Computed values

PBE+U gives Sr3IrCrO6 (R-3c) a magnetic moment of 0.00 μ_B/atom. BLYP predicts that wolframite-type ScTaO4 (P2/c) (-4.5% biaxial strain in the (001) plane) has an E_strain of 48.48 meV atom⁻¹ and an average in-plane stress (σxx + σyy)/2 (tensile > 0) of -15.01 GPa. r2SCAN predicts that HfZrN2 (P-6m2) (remark: doubtful) has an average Fermi velocity of 5.923 10⁵ m/s. PBEsol predicts that tetragonal GeSc2Te4 (I-4m2) has a theoretical density of 5.717 g/cm^3, an avg. NN distance rNN of 2.881 Å, an a-axis lattice constant of 5.822 Å, a length of lattice vector c of 11.53 Å and a mean Sc-site bond distance (CN = 6) of 2.900 Å. PBEsol predicts that orthorhombic ordered Ge0.5Si0.5O2 (Cmmm) (-1.2% uniaxial strain along [100]) has a wavenumber of the lowest-lying optical phonon at the Brillouin zone centre (negative if imaginary) of 174.6 1/cm and an average ε∞ of 3.919. HSE06@PBE gives rhombohedral ordered Ge2.5Si0.5N4 (R-3m) a calculated E_gap of 3.40 eV. PBE predicts that CdHgS2 (P3m1) has a wavenumber of the lowest-lying optical phonon at the Brillouin zone centre (negative if imaginary) of 32.81 1/cm. PBEsol predicts that orthorhombic Ag3Zn3Pb2 (Pmm2) (remark: doubtful: it includes the strain energy of another functional's geometry) has a heat of formation of 0.09 eV/atom. MACE-MPA-0+D3(BJ) (machine-learned potential) gives monoclinic ordered Zr0.5Hf0.5O2 (P21/c) (-2.25% uniaxial strain along [001], other dimensions held) a wavenumber of the lowest-lying optical phonon at the Brillouin zone centre (negative if imaginary) of 81.37 1/cm. HSE06@PBE gives monoclinic BaSrIn2O5 (Cc) (+0.5% uniaxial strain along [100]) a calculated minimum direct band gap of 2.203 eV. PET-OMat-S (machine-learned potential) gives C15 ScAl2 (Fd-3m) a volume of 18.2 Å^3/atom. SevenNet-l3i5 (machine-learned potential) predicts that tetragonal ScSi2TaO8 (I-4m2) (remark: without LO-TO splitting) has a highest-frequency Γ mode without LO–TO splitting of 1008 1/cm. PET-OMat-S (machine-learned potential) gives cubic TmNiAs (F-43m) a G_VRH of 63.81 GPa, a Young's modulus (Voigt–Reuss–Hill average) of 160.2 GPa, an elastic stiffness constant C11 of 206.8 GPa, an elastic stiffness constant C12 of 60.54 GPa, an elastic stiffness constant C44 of 58.26 GPa and a ν_VRH of 0.256. PBEsol predicts that rhombohedral AuAg2CuIn (R3m) (at 2 GPa) (remark: doubtful) has an electronic DOS in a window of about ±0.2 eV centered on the Fermi energy of 0.266 states/eV per atom. GW (G0W0 from PBE) predicts that wurtzite GaN (P63mc) (+1.5% biaxial strain in the (0001) plane) has a calculated minimum direct band gap of 2.704 eV. When unstrained GaN (wurtzite, P63mc) is measured, the band gap is 3.42 eV. PBEsol gives trigonal ordered ZnSe0.5Te0.5 (P3m1) (at 4 GPa) (remark: without LO-TO splitting) a highest-frequency Γ mode without LO–TO splitting of 235 1/cm. PBE gives tetragonal CuSnO2 (P4mm) (remark: doubtful: it includes the strain energy of another functional's geometry) a heat of formation of -0.79 eV/atom. PBE gives PtPdSi2 (Cc) (+3% biaxial strain in the (010) plane, other dimensions held) an electronic DOS in a window of about ±0.4 eV centered on the Fermi energy of 0.272 states/eV per atom, an E_strain of 27.30 meV atom⁻¹ and an average in-plane stress (σxx + σyy)/2 (tensile > 0) of 8.912 GPa. PBE+U gives monoclinic Sr2V4O9F2 (C2/m) a magnetic moment of 0.00 μ_B/atom. optB88-vdW gives tetragonal Ca2H2ClBr (P4mm) (-3% biaxial strain in the (001) plane, other dimensions held) a calculated E_gap of 4.07 eV. GW (G0W0 from PBE) gives tetragonal BiOCl (P4/nmm) (+4.5% uniaxial strain along [110]) a calculated E_gap of 3.27 eV. In the lab, BiOCl (P4/nmm) shows a band gap of 3.21 eV (undoped). r2SCAN predicts that trigonal Hf2NbO6 (P-3m1) has a volume of 10.6 Å^3/atom. PBE predicts that hexagonal silica (P6422) (+1.5% biaxial strain in the (0001) plane) has an ε⊥ (normal to the (0001) plane) of -1.809 %. RPBE gives a 2D sheet of ordered SnS0.75Se0.25 (+0.75% biaxial strain in its plane) a calculated minimum direct band gap of 1.089 eV. PBE gives tetragonal ordered In0.5Al0.5Sb (P-4m2) (-0.75% biaxial strain in the (001) plane) an a-axis lattice constant of 4.508 Å, a length of lattice vector c of 6.465 Å, a theoretical density of 4.871 g/cm^3, an avg. NN distance rNN of 2.742 Å, a shortest Al–X distance (X in the first shell) of 2.709 Å and a longest Al–X distance (X = first-shell neighbor) of 2.709 Å. PET-OMAD-S (machine-learned potential) predicts that SnSi7C8 (Pm) has a Debye temperature from elastic constants of 926.3 K. r2SCAN predicts that rhombohedral NiPd (R-3m) (on the lattice of NiCu) has a magnetic moment of 0.52 μ_B/atom. MACE-MPA-0 (machine-learned potential) gives Ta3Nb2N5 (Cm) a compression modulus of 410 GPa. CHGNet 0.3.0 (machine-learned potential) gives Ca2NI (R-3m) (-3% uniaxial strain along [11-20]) an E_strain of 5.442 meV atom⁻¹ and a uniaxial stress σ (positive in tension) of -2.604 GPa. optB88-vdW predicts that cubic tantalum carbide (F-43m) has an elastic stiffness constant C44 of 93.91 GPa, a ν_VRH of 0.331, a longitudinal sound velocity vl (polycrystalline) of 5.466 km/s, a vt (polycrystal) of 2.750 km/s and a Debye temperature from elastic constants of 380.9 K. In the lab, TaC (Fm-3m) shows a Poisson's ratio of 0.24 (298 K) and a Debye temperature of 573 K (from elastic constants, per gram-atom basis, average or preferred value). PBEsol gives rhombohedral PbMnAs2 (R3m) (at 4 GPa) an a-axis lattice constant of 4.079 Å, a length of lattice vector c of 20.14 Å, a theoretical density of 7.075 g/cm^3 and an avg. NN distance rNN of 2.426 Å. LDA predicts that tetragonal SnCdO2 (P4mm) has a calculated E_gap of 0.00 eV.